Calculated properties

Within HSE06+D3, SrCaIn4Sb2As2 (space group P21/m) is found to have a heat of formation of -0.62 eV/atom.
CdZnSbAs (space group P21/c) was studied in AMSET without the carriers' screening of phonons (r²SCAN's bands fitted to HSE06's, with spin-orbit coupling), where its fraction of hole scattering due to polar phonons in the pure crystal at 600 K equals 97 %, its ratio of the maximum p-type power factor along the best axis to the worst-axis power factor at the same carrier concentration (AMSET, 600 K) equals 1.4, its p-type PF_max (AMSET, best axis, 600 K) equals 31.3 μW/(cm K²), its hole conductivity σ<sub>p</sub> from AMSET (10¹⁹ holes/cm³, 600 K) equals 101 S/cm and its hole drift mobility μ computed using AMSET at a carrier density of 10¹⁹ cm⁻³ and 600 K equals 63 cm²/Vs.
Cu2TiTa3O11 (space group Cc) (temperature: 300) was studied in Boltzmann equation in r²SCAN+U (remark: without scattering by spins), where its κ<sub>l</sub>,avg at T = 300 K from r²SCAN+U equals 1.95 W m-1 K-1.
Within r2SCAN meta-GGA, Al<sub>2</sub>Li (space group P6<sub>3</sub>/mmc) is found to have a theoretical density of 1.86 g cm⁻³, a formation energy ΔE<sub>cp</sub> relative to the most competing phases of 66 meV atom⁻¹, an energy of cohesion of 2.99 eV/atom and a Fermi-level density of states of 0.29 per eV per atom.
Within r²SCANh, Mg<sub>2</sub>N<sub>2</sub>Zn (space group I4/mmm) is found to have a magnetic moment of 0.00 μ_B/atom.
Al<sub>6</sub>O<sub>20</sub>SiTe<sub>3</sub> (space group Cmmm) was studied in r2SCAN meta-GGA, where its G-modulus equals 152 GPa and its modulus of elasticity in tension equals 374 GPa.
Within r2SCAN meta-GGA, Na<sub>2</sub>S<sub>6</sub>Ta<sub>3</sub> (space group P-62m) is found to have a heat of formation of -1.38 eV/atom.
Within r2SCAN meta-GGA, TeSe (space group P4/nmm) is found to have a theoretical density of 5.33 g cm⁻³, a formation energy ΔE<sub>cp</sub> relative to the most competing phases of 217 meV atom⁻¹, an energy of cohesion of 2.19 eV/atom and a Fermi-level density of states of 0.68 per eV per atom.
CsHg3Cd3GeAs3Se12 (space group R3) was studied in r²SCAN+rVV10, where its G-modulus equals 11 GPa and its modulus of elasticity in tension equals 30 GPa.
Within HSE06 hybrid DFT, Ca<sub>5</sub>Fe<sub>2</sub>N<sub>4</sub> (space group P4/ncc) is found to have a theoretical minimum vertical gap between the valence and conduction bands of 1.08 eV.
Within r²SCAN+rVV10, Cs<sub>3</sub>InSb<sub>2</sub> (space group Immm) (temperature: 300) is found to have a maximum directional lattice thermal conductivity at 300 K from the Boltzmann transport equation with r2SCAN of 0.35 W m-1 K-1, an isotope-pure κ<sub>ph</sub> at T = 300 K, averaged over directions (BTE, r2SCAN) of 0.31 W m-1 K-1, a four-phonon scattering rate of heat-carrying phonons normalized to their total rate at 300 K (Boltzmann equation, r2SCAN functional) of 13.0 %, a phonon MFP at 50% of cumulative κ<sub>L</sub> at 300 K from the Boltzmann transport equation with r2SCAN of 12.1 nm, a phononic thermal conductivity κ<sub>ph</sub> parallel to the crystallographic a axis at 300 K from the BTE at the r2SCAN level of 0.30 W m-1 K-1 and a lattice thermal conductivity along the b axis at 300 K (BTE, r2SCAN) of 0.29 W m-1 K-1.
Within r2SCAN meta-GGA, CdCu<sub>20</sub>Mg<sub>4</sub>Zn<sub>15</sub> (space group R-3m) is found to have a width of the photon-energy range with indefinite permittivity of 0.00 eV, a CIELAB chroma of 33, a lightness in CIE L*a*b* colour space of 81, a redness (a*) of 30, a color coordinate b* of 11 and a minimum plasma frequency over polarization directions of 7.96 eV.
Within r2SCAN meta-GGA, Ca<sub>3</sub>Hf<sub>5</sub>N<sub>8</sub> (space group R-3m) is found to have a magnetic moment of 0.00 μ_B/atom.
Within GGA-PBEsol, La4O5 (space group I4/m) is found to have a theoretical density of 6.55 g cm⁻³, a formation energy ΔE<sub>cp</sub> relative to the most competing phases of 204 meV atom⁻¹ and a Fermi-level density of states of 0.37 per eV per atom.
Within G₀W₀@r²SCAN, BrCl<sub>2</sub>Ge (space group C2/c) is found to have a reduction in band dispersion at E<sub>F</sub> by G₀W₀ corrections to r²SCAN of -20 %, a width of the occupied bands in r²SCAN-based single-shot GW of 6.06 eV and a Fermi-level renormalisation factor Z from single-shot GW on r²SCAN of 0.60.
Within r2SCAN meta-GGA, O<sub>4</sub>PtZr (space group Cmmm) is found to have a theoretical density of 8.14 g cm⁻³, a formation energy ΔE<sub>cp</sub> relative to the most competing phases of 65 meV atom⁻¹ and an energy of cohesion of 5.91 eV/atom.
Within r²SCAN+U, Ca<sub>2</sub>Cu<sub>5</sub>O<sub>10</sub>Tm<sub>2</sub> (space group P2<sub>1</sub>/c) (temperature: 300) (remark: without scattering by spins) is found to have a r2SCAN+U Boltzmann-transport lattice thermal conductivity κ<sub>l</sub> along the highest-κ direction at 300 K of 5.08 W m-1 K-1, an orientation-averaged κ<sub>ph</sub> at 300 K with all elements monoisotopic (Boltzmann transport, r2SCAN with a Hubbard U correction) of 4.35 W m-1 K-1, a r2SCAN+U phonon thermal conductivity in the a direction at 300 K from Boltzmann transport theory of 3.90 W m-1 K-1, a lattice thermal conductivity along the b axis at 300 K (BTE, r2SCAN+U) of 4.27 W m-1 K-1 and a lattice thermal conductivity along the c axis at 300 K (BTE, r2SCAN+U) of 5.04 W m-1 K-1.
Li<sub>4</sub>N<sub>2</sub>O<sub>2</sub>U (space group Im-3m) was studied in HSE06 hybrid DFT, where its theoretical minimum vertical gap between the valence and conduction bands equals 1.78 eV, its theoretical density equals 5.13 g cm⁻³ and its formation energy ΔE<sub>cp</sub> relative to the most competing phases equals 146 meV atom⁻¹.
O<sub>6</sub>Pb<sub>2</sub>TiZr (space group P4mm) was studied in r2SCAN meta-GGA, where its G-modulus equals 47 GPa and its modulus of elasticity in tension equals 123 GPa. Experiment gives PbZr0.5Ti0.5O3 (alloy) a shear modulus of 30 GPa (ceramic, sample possibly porous).
Within r²SCAN with independent particles and HSE06's gap, where absorption reaches 1 per μm, HgMgO<sub>2</sub> (space group R-3m) (remark: by direct transitions alone, 0.72 eV above the indirect gap) is found to have a threshold energy hν for an absorption coefficient of 1 per micron of 3.86 eV.
Within r²SCAN+U, FeO<sub>2</sub>Pt (space group R-3m) is found to have a magnetic moment of 0.00 μ_B/atom.
GeHfS<sub>4</sub> (space group C2/m) was studied in r2SCAN meta-GGA, where its volume equals 24.5 Å³ per atom.
infinite-layer FeO<sub>2</sub>Sr (space group P4/mmm) (temperature: 300, grain: 50) was studied in r²SCAN+U (remark: without scattering by spins), where its r2SCAN+U Boltzmann-transport lattice thermal conductivity κ<sub>l</sub> along the highest-κ direction at 300 K equals 8.56 W m-1 K-1, its orientation-averaged κ<sub>ph</sub> at 300 K with all elements monoisotopic (Boltzmann transport, r2SCAN with a Hubbard U correction) equals 7.34 W m-1 K-1, its r2SCAN+U phonon thermal conductivity in the a direction at 300 K from Boltzmann transport theory equals 8.56 W m-1 K-1, its lattice thermal conductivity along the b axis at 300 K (BTE, r2SCAN+U) equals 8.56 W m-1 K-1 and its lattice thermal conductivity along the c axis at 300 K (BTE, r2SCAN+U) equals 4.82 W m-1 K-1.
Within r2SCAN meta-GGA, CrGaScV (space group F-43m) is found to have a highest magnetic moment on any atom of 3.55 Bohr magnetons, a net magnetization of 0.13 T, an unsigned degree of spin polarisation at E<sub>F</sub> of 79 % and an energetic preference for ferromagnetism over the lowest-lying alternative ordering of -327 meV per magnetic atom.